According to r²SCAN, harmonic, CaZnF4 in I41/a has a root-mean-square displacement of F along one axis at 298 K by r2SCAN of 0.131 Å.